crystal & space group & system & method & remark & substitutional energy [eV] \\
\hline
Hf$_2$N$_6$Sc$_3$Zr & C2/m & Bi replacing Sc (site 2 of 2), 1 in 12 & SG4 & doubtful: it includes the strain energy of another functional's geometry & 7.61 \\
tetragonal NbO$_4$Y & I4$_1$/a & Sb replacing Y, 1 in 8 & r2SCAN+rVV10+SOC & doubtful: the cell's symmetry or starting geometry may have kept it from a lower structure & 8.02 \\
NiAs-type AlAs & - & Si replacing As, 1 in 36 & r2SCAN meta-GGA & - & 1.61 \\
Ir$_3$Sc$_5$ & P-1 & Ti replacing Sc (site 2 of 3), 1 in 20 & PET-OMAD-S (machine-learned potential) & - & 0.58 \\
ordered W$_{0.2}$Mo$_{0.8}$S$_{0.8}$Se$_{1.2}$ & - & Br replacing Se (site 1 of 6) in a sheet, 1 in 12 & HSE06 hybrid DFT & doubtful & 1.57 \\
CdInSbTe & R3m & Bi substituting for Sb, 1 in 7 & HSE06 hybrid DFT & doubtful: it includes the strain energy of another functional's geometry & 0.35 \\
RaCdSbF & P4/nmm & As substituting for Sb, 1 in 8 & PET-MAD-S 1.6 (machine-learned potential) & - & -0.19 \\
Al$_2$RhZr$_6$ & P-62m & Si replacing Al, 1 in 6 & DFT (PBEsol) & - & -1.03 \\